With r2SCAN+SOC, we obtain for BaSr$_{3}$Bi$_{2}$S [I4mm, #107] an electron effective mass m* of 0.26 mₑ. Calculations on KGaPH [P3m1] with HISS yield a Hill-averaged shear modulus G$_{H}$ of 29.29 GPa, a Young's modulus (Voigt–Reuss–Hill average) of 71.42 GPa, an elastic tensor component C$_{11}$ of 117.3 GPa, an elastic tensor component C$_{12}$ of 29.55 GPa, an elastic tensor component C$_{13}$ of 19.65 GPa and an elastic tensor component C$_{33}$ of 47.65 GPa. With optB86b-vdW+SOC, we obtain for the (0001) surface of UPt3 [P63/mmc] (9.9 Å film) a N(E) within ~0.2 eV of E$_{F}$ of 1.707 states/eV per atom, a maximum local spin moment of 1.225 μ_B and a maximum on-site orbital magnetic moment (absolute value) of 1.640 μ_B. Calculations on As$_{P}$ (site 2 of 2) in B$_{2}$PSb [R3m, #160] (1 of 18 replaced) with PET-MAD-S 1.6 (machine-learned potential) yield a substitution energy E$_{sub}$ of 0.42 eV. With DFT-r2SCAN, we obtain for a freestanding sheet of PtPd$_{3}$Se$_{8}$ [C2/m, #12] (1-layer) an EA of 4.88 eV. With DFT-r2SCAN, we obtain for Al$_{5}$AsSb$_{4}$ [Imm2, #44] a hole eff. mass (directional harmonic avg.) of 0.312 mₑ. With r2SCAN+rVV10, we obtain for the Pd$_{4}$AgO$_{8}$ (110) surface [C2/m, #12] (5.2-Å-thick slab) (remark: doubtful: it includes the strain energy of another functional's geometry) a specific surface energy of 1.24 J/m². Calculations on Cd$_{2}$SPo [I$\bar{4}$2d, #122] with DFT-PBEsol yield a lowest zone-center optical phonon frequency (negative if imaginary) of 30.22 1/cm. Calculations on the PdZnF$_{6}$ (11$\bar{2}$0) surface [R$\bar{3}$, #148] (10.0-Å-thick slab) with DFT-PBEsol yield a specific surface energy of 0.66 J/m². With DFT-r2SCAN, we obtain for TaNi$_{5}$ [Cmmm, #65] a N(E) within ~0.2 eV of E$_{F}$ of 0.795 states/eV per atom. With r2SCAN+D4, we obtain for the (110) surface of AgCu [P4/mmm] (6.1 Å film) (remark: doubtful) a N(E) within ~0.2 eV of E$_{F}$ of 0.244 states/eV per atom. With MS-PBEl, we obtain for the BaIn$_{2}$Te$_{4}$ (101) surface [P4/nbm, #125] (13.6-Å-thick slab) an EA of 3.98 eV. Calculations on the NpAu$_{2}$Si$_{2}$ (100) surface [I4/mmm, #139] (8.3-Å-thick slab) with DFT (LDA) yield a N(E) within ~0.2 eV of E$_{F}$ of 2.222 states/eV per atom, a spin polarization ratio near the Fermi energy of 84.66 % and a maximum local spin moment of 3.786 μ_B. With DFT-HSE06, we obtain for CsO [Cmce, #64] a calculated electronic band gap of 3.12 eV. Calculations on Ba2PdO2F2 [I4/mmm] with MS-B86bl yield a N(E) within ~0.4 eV of E$_{F}$ of 0.407 states/eV per atom. With DFT-r2SCAN, we obtain for V$_{Mo}^{0}$ (site 2 of 4) in TaWMo$_{4}$P$_{6}$ [P1, #1] (supercell size: 36 atoms, reference: pure elements) an E$_{f}$ of 2.11 eV.